hybrid DFT (HSE06) gives O-site Se in corundum (Al$_{2}$O$_{3}$) (charge +1, spin 1/2, about C2 symmetry, nucleus: O with 4 Al at 1.83 to 2.11 Å, 2.77 Å from the atom with the most spin, mean of 2 alike) (remark: this charge is never the stable one) a principal ¹⁷O hyperfine value (smallest in size) of -3.12 MHz, a principal ¹⁷O hyperfine value (middle in size) of -3.30 MHz, a principal ¹⁷O hyperfine value (largest in size) of -11.2 MHz and a core-polarization part of the isotropic ¹⁷O hyperfine coupling of 1.79 MHz.
hybrid DFT (HSE06) gives Mg-site Al paired with Mg-site Sc in MgO (charge +1, spin 1/2, about C2v symmetry, nucleus: O with 1 Al at 1.93 Å, 4 Mg at 2.05 to 2.35 Å and 1 Sc at 2.20 Å, 2.2 Å from the atom with the most spin, mean of 2 alike) a principal ¹⁷O hyperfine value (smallest in size) of -9.23 MHz, a principal ¹⁷O hyperfine value (middle in size) of -9.25 MHz, a principal ¹⁷O hyperfine value (largest in size) of -18.5 MHz and a core-polarization part of the isotropic ¹⁷O hyperfine coupling of 1.02 MHz.
hybrid DFT (HSE06) gives S on O's site next to a vacancy of Hf in monoclinic HfO2 (space group P21/c) (charge -1, spin 1/2, on the O site with 3 Hf at a mean 2.08 Å, about C1 symmetry, nucleus: O with 3 Hf at 2.06 to 2.11 Å, 3.11 Å from the atom with the most spin) (remark: this charge is never the stable one) a principal ¹⁷O hyperfine value (smallest in size) of -7.80 MHz, a principal ¹⁷O hyperfine value (middle in size) of -7.89 MHz, a principal ¹⁷O hyperfine value (largest in size) of -23.0 MHz and a core-polarization part of the isotropic ¹⁷O hyperfine coupling of 3.99 MHz.
hybrid DFT (HSE06) predicts that Zr-site In in monoclinic ZrO$_{2}$ (space group P2$_{1}$/c, #14) (charge +1, spin 1, about C1 symmetry, nucleus: O with 3 Zr at 2.10 to 2.17 Å and 1 O at 2.32 Å, 5.07 Å from the atom with the most spin) (remark: a lower, rearranged state exists) has a principal ¹⁷O hyperfine value (smallest in size) of -0.18 MHz, a principal ¹⁷O hyperfine value (middle in size) of 0.31 MHz, a principal ¹⁷O hyperfine value (largest in size) of -72.6 MHz and a core-polarization part of the isotropic ¹⁷O hyperfine coupling of 20.8 MHz.
hybrid DFT (HSE06) gives an interstitial K atom in α-quartz SiO$_{2}$ (charge 0, spin 1/2, about C1 symmetry, nucleus: O with 2 Si at 1.59 to 1.72 Å and 1 K at 2.46 Å, 1.72 Å from the atom with the most spin) (remark: this charge is never the stable one) a principal ¹⁷O hyperfine value (smallest in size) of -22.4 MHz, a principal ¹⁷O hyperfine value (middle in size) of -22.7 MHz, a principal ¹⁷O hyperfine value (largest in size) of -30.3 MHz and a core-polarization part of the isotropic ¹⁷O hyperfine coupling of 1.41 MHz.
hybrid DFT (HSE06) gives Si-site Al paired with O-site N in hafnon (HfSiO$_{4}$) (charge +3, spin 1/2, about C1 symmetry, nucleus: O with 1 Si at 1.63 Å and 2 Hf at 2.11 to 2.33 Å, 2.85 Å from the atom with the most spin) a principal ¹⁷O hyperfine value (smallest in size) of -1.99 MHz, a principal ¹⁷O hyperfine value (middle in size) of -2.03 MHz, a principal ¹⁷O hyperfine value (largest in size) of -7.54 MHz and a core-polarization part of the isotropic ¹⁷O hyperfine coupling of 1.21 MHz.
hybrid DFT (HSE06) gives S on O's site in HfZrO4 (space group Pc) (polar orthorhombic phase, Hf and Zr in alternate (001) planes, charge +3, spin 1/2, on the O site with 2 Hf and 1 Zr at a mean 2.11 Å, about C1 symmetry, nucleus: O with 2 Hf at 2.11 to 2.43 Å and 2 Zr at 2.24 to 2.27 Å, 2.54 Å from the atom with the most spin) (remark: this charge is never the stable one) a principal ¹⁷O hyperfine value (smallest in size) of -3.94 MHz, a principal ¹⁷O hyperfine value (middle in size) of -4.19 MHz, a principal ¹⁷O hyperfine value (largest in size) of -16.4 MHz and a core-polarization part of the isotropic ¹⁷O hyperfine coupling of 3.04 MHz.
hybrid DFT (HSE06) predicts that Tc on Sn's site in rutile SnO2 (space group P42/mnm) (charge +2, spin 1/2, about D2h symmetry, nucleus: O with 3 Sn at 2.05 to 2.07 Å, 3.62 Å from the atom with the most spin, mean of 4 alike) has a principal ¹⁷O hyperfine value (smallest in size) of -0.44 MHz, a principal ¹⁷O hyperfine value (middle in size) of -0.79 MHz, a principal ¹⁷O hyperfine value (largest in size) of -1.83 MHz and a core-polarization part of the isotropic ¹⁷O hyperfine coupling of 0.06 MHz.
hybrid DFT (HSE06) predicts that Ni on Y's site in cubic Y2O3 (space group Ia-3) (charge -2, spin 1/2, on the Y site with 6 O at a mean 2.28 Å, about C1 symmetry, nucleus: O with 4 Y at 2.25 to 2.31 Å, 3.64 Å from the atom with the most spin) has a principal ¹⁷O hyperfine value (smallest in size) of 2.21 MHz, a principal ¹⁷O hyperfine value (middle in size) of 2.45 MHz, a principal ¹⁷O hyperfine value (largest in size) of 3.59 MHz and a core-polarization part of the isotropic ¹⁷O hyperfine coupling of -0.39 MHz.